Calculations on an O atom (neighbours Ga at 1.85 Å (which has 3 O), Zn at 2.00 Å (4 O), Zn at 2.02 Å (4 O), Zn at 2.30 Å (4 O); 2.56 Å from the defect) at an O vacancy holding one H (charge +1; as H on metal; the missing O was bonded to 1 Ga and 3 Zn; nearest metals Ga at 1.7 Å, Zn at 2.0 Å, Zn at 2.3 Å, Zn at 2.4 Å and Zn at 3.4 Å) in amorphous Ga-Zn-O with Ga:Zn = 1:5 with HSE06 ΔSCF on r2SCAN geometries (remark: not checked against measurements; a learned potential made the glass; without the cell's charged background, about 0.2 eV higher per unit of positive charge) yield a core-level O 1s binding-energy shift (relative to its element's mean in the defect-free film) of 0.57 eV.
Calculations on an O atom (neighbours In at 2.08 Å (which has 5 O), In at 2.09 Å (5 O), In at 2.19 Å (5 O), In at 2.39 Å (6 O)) in amorphous multicomponent oxide with In, Ga and Zn cations in a mole ratio of 10:1:1 (defect-free, melt-quenched sample 5) with LAK ΔSCF on r2SCAN geometries (remark: not checked against measurements; a learned potential made the glass) yield a core-level O 1s binding-energy shift (relative to its element's mean in the defect-free film) of 0.64 eV.
With RPBE ΔSCF on r2SCAN+rVV10 geometries, we obtain for an O atom (bonded to Mo, and to Cu of the surface) of intact adsorbed MoO2Cl2 on Cu(100) (clean surface) (adsorbate coverage of 0.99 per nm²) (remark: not checked against measurements; at best metastable, as a reacted form is lower) a core-level O 1s binding-energy shift (relative to O bonded to Mo in gaseous MoO2Cl2, after adding the adsorbate-free surface's work function) of -3.49 eV.
Calculations on an O atom (of a hydroxyl; neighbours Zn at 2.01 Å (which has 4 O), Ga at 2.03 Å (5 O), Zn at 2.12 Å (4 O); H at 0.992 Å; 0.99 Å from the defect) at interstitial H (charge +1; as a hydroxyl; nearest metals Ga at 2.4 Å, Zn at 2.4 Å, Zn at 2.6 Å, In at 2.6 Å and In at 2.7 Å) in amorphous In-Ga-Zn oxide (In:Ga:Zn = 3:2:1) with r2SCAN ΔSCF (remark: a learned potential made the glass; without the cell's charged background, about 0.2 eV higher per unit of positive charge) yield a core-level O 1s binding-energy shift (relative to its element's mean in the defect-free film) of 0.88 eV.
With HSE06 ΔSCF on r2SCAN geometries, we obtain for an O atom (of a hydroxyl; neighbours In at 2.20 Å (which has 5 O), In at 2.27 Å (4 O), In at 2.27 Å (6 O); H at 1.028 Å; 1.03 Å from the defect) at interstitial H (charge -1; as a hydroxyl; nearest metals In at 2.5 Å, In at 2.6 Å, In at 2.8 Å, In at 2.9 Å and In at 3.3 Å) in amorphous In2O3 (remark: a learned potential made the glass; it may ionize in a larger cell; metals trap two of the electrons, and in HSE06 such forms are almost never as stable as charge +1; without the cell's charged background, about 0.2 eV higher per unit of positive charge) a core-level O 1s binding-energy shift (relative to its element's mean in the defect-free film) of 0.78 eV.
Calculations on an O atom (of a hydroxyl; neighbours In at 2.22 Å (which has 6 O), In at 2.26 Å (6 O), Zn at 2.29 Å (5 O); H at 0.973 Å; 0.97 Å from the defect) at interstitial H (charge +1; as a hydroxyl; nearest metals Zn at 2.3 Å, Zn at 2.5 Å, In at 2.7 Å, In at 2.7 Å and In at 2.7 Å) in amorphous In-Zn-O with In:Zn = 1:2 with LAK ΔSCF on r2SCAN geometries (remark: a learned potential made the glass; without the cell's charged background, about 0.2 eV higher per unit of positive charge) yield a core-level O 1s binding-energy shift (relative to its element's mean in the defect-free film) of 1.57 eV.
With r2SCAN ΔSCF on r2SCAN+rVV10 geometries, we obtain for an O atom (in C5MoO5; bonded to C, and to Co of the surface; one of 2 alike) of the adsorbed product of the step Mo(CO)6 → Mo(CO)5* + CO* on Co(0001) (clean surface) (adsorbate coverage of 1.19 per nm²) (remark: not checked against measurements; the product may have lower forms) a core-level O 1s binding-energy shift (relative to O bonded to C in gaseous hexacarbonylmolybdenum, after adding the adsorbate-free surface's work function) of -3.83 eV, an initial-state part of the O 1s shift (relative to O bonded to C in gaseous hexacarbonylmolybdenum, after adding the adsorbate-free surface's work function) of -0.76 eV and a final-state (screening) part of the O 1s shift (relative to O bonded to C in gaseous hexacarbonylmolybdenum, after adding the adsorbate-free surface's work function) of -3.07 eV.
Calculations on an O atom (neighbours Zn at 1.91 Å (which has 4 O), Zn at 1.96 Å (5 O), Zn at 2.03 Å (4 O), Zn at 2.05 Å (4 O); 2.58 Å from the defect) at interstitial H (charge -1; as H on metal; nearest metals Zn at 1.8 Å, Zn at 1.8 Å, Zn at 2.5 Å, Zn at 2.7 Å and In at 3.0 Å) in amorphous multicomponent oxide with In, Ga and Zn cations in a mole ratio of 1:1:2 with r2SCAN ΔSCF (remark: not checked against measurements; a learned potential made the glass; usually not the lowest form at this charge; without the cell's charged background, about 0.2 eV higher per unit of positive charge) yield a core-level O 1s binding-energy shift (relative to its element's mean in the defect-free film) of -0.31 eV.
Calculations on an O atom (neighbours Ga at 1.90 Å (which has 4 O), Ga at 1.95 Å (4 O), Ga at 2.16 Å (5 O), In at 2.29 Å (6 O); 2.85 Å from the defect) at an O vacancy holding one H (charge -1; as H on metal; the missing O was bonded to 1 In and 2 Ga; nearest metals Ga at 1.5 Å, In at 1.6 Å, Ga at 2.3 Å, Ga at 3.3 Å and In at 3.4 Å) in amorphous In-Ga-O with In:Ga = 1:2 with LAK ΔSCF on r2SCAN geometries (remark: not checked against measurements; a learned potential made the glass; metals trap two of the electrons, and in HSE06 such forms are almost never as stable as charge +1; without the cell's charged background, about 0.2 eV higher per unit of positive charge) yield a core-level O 1s binding-energy shift (relative to its element's mean in the defect-free film) of 0.42 eV.
Calculations on an O atom (bonded to 2 Hf at 2.08 Å and 2 Mo at 2.27 to 2.41 Å; 2.4 Å from the defect's centre; 1.9 Å into the monoclinic HfO2(010) from the electrode's outer plane) at an O vacancy (4.3 Å into the monoclinic HfO2(010) from the electrode's outer plane) in a stack of monoclinic HfO2(010) between Mo(110) electrodes with 5.6 more O per nm² with LAK ΔSCF on r2SCAN geometries (remark: atoms' shifts narrowly missed their lab check; one small model of the interface; a lower structure may be missing; the shift's zero is unsure by a few tenths of an eV) yield a core-level O 1s binding-energy shift (relative to the mean line 3 to 5.5 Å from the metal in the monoclinic HfO2(010) without the defect) of -0.31 eV.
With LAK ΔSCF on r2SCAN geometries, we obtain for an O atom (of a hydroxyl; neighbours In at 2.19 Å (which has 6 O), In at 2.22 Å (6 O), In at 2.25 Å (6 O); H at 1.012 Å; 1.01 Å from the defect) at interstitial H (charge +1; as a hydroxyl; nearest metals In at 2.6 Å, In at 2.7 Å, In at 2.8 Å, In at 2.9 Å and In at 3.0 Å) in amorphous In-Zn-O with In:Zn = 2:1 (remark: a learned potential made the glass; without the cell's charged background, about 0.2 eV higher per unit of positive charge) a core-level O 1s binding-energy shift (relative to its element's mean in the defect-free film) of 1.35 eV.
Calculations on an O atom (bonded to 2 Si at 1.64 to 1.65 Å with an angle of 142°; 2.3 Å from the defect's centre; 0.1 Å into the Si from the interface) at a regular Si-Si bond with added O (charge 0; 1.5 Å into the Si from the interface) in a stack of SiO2 on (001) silicon (model 3) with r2SCAN ΔSCF on HSE06 geometries (remark: atoms' shifts narrowly missed their lab check; one small model of the interface) yield a core-level O 1s binding-energy shift (relative to the same atom without the defect) of 0.32 eV.
Calculations on an O atom (bonded to 1 H at 1.01 Å and 2 Al at 1.75 to 1.85 Å; bonded to the added H; 2.3 Å into the amorphous Al2O3 from the interface) at an O vacancy with added 2 H (charge +4; 2.0 Å into the amorphous Al2O3 from the interface) in a stack of bilayer of a-Al2O3 on top of a-SiO2 with PBEsol ΔSCF on HSE06 geometries (remark: atoms' shifts narrowly missed their lab check; one small model of the interface; includes a wider rearrangement of the stack; an unsure alignment; atoms move off their sites; the passivant doesn't stay bonded at the defect) yield a core-level O 1s binding-energy shift (relative to the same atom without the defect) of 3.61 eV, an initial-state part of the O 1s shift (relative to the same atom without the defect) of 3.36 eV and a final-state (screening) part of the O 1s shift (relative to the same atom without the defect) of 0.25 eV.
Calculations on Li on Ga's site next to Si on Ga's site in β-Ga2O3 [C2/m] (charge -1, on the Ga site with 4 O at 1.84 to 1.87 Å and the Ga site with 6 O at 1.94 to 2.07 Å, atom: O with 1 Si at 1.68 Å and 2 Ga at 2.05 to 2.22 Å, 1.7 Å from the defect) with r2SCAN ΔSCF (remark: such values missed their lab check) yield a core-level O 1s binding-energy shift (relative to the same site in the perfect crystal) of 0.18 eV, a core-level O 1s binding-energy shift (relative to the mean over O's sites in the perfect crystal) of 0.28 eV, an initial-state part of the O 1s shift (relative to the same site in the perfect crystal) of -0.12 eV and a final-state (screening) part of the O 1s shift (relative to the same site in the perfect crystal) of 0.30 eV.
Calculations on an O atom (of a hydroxyl; neighbours Ga at 1.93 Å (which has 4 O), Ga at 2.17 Å (5 O); H at 0.971 Å; 0.97 Å from the defect) at interstitial H (charge +1; as a hydroxyl; nearest metals Ga at 2.4 Å, Ga at 2.7 Å, Ga at 2.7 Å, Ga at 3.4 Å and In at 3.5 Å) in amorphous multicomponent oxide with In, Ga and Zn cations in a mole ratio of 2:3:1 with LAK ΔSCF on r2SCAN geometries (remark: a learned potential made the glass; without the cell's charged background, about 0.2 eV higher per unit of positive charge) yield a core-level O 1s binding-energy shift (relative to its element's mean in the defect-free film) of 2.27 eV.
Calculations on an O atom (bonded to 2 Al at 1.76 to 1.79 Å and 1 Ga at 2.06 Å; 2.5 Å from the defect's centre; 1.1 Å into the amorphous Al2O3 from the interface at the Ga face (0001) of Al0.25Ga0.75N) at an O vacancy (charge +2; 3.0 Å into the amorphous Al2O3 from the interface at the Ga face (0001) of Al0.25Ga0.75N) in a stack of Al2O3 on Al0.25Ga0.75N(0001) with HSE06 ΔSCF (remark: atoms' shifts narrowly missed their lab check; one small model of the interface; the glass has partly ordered) yield a core-level O 1s binding-energy shift (relative to the mean line inside the amorphous Al2O3 without the defect) of 0.97 eV.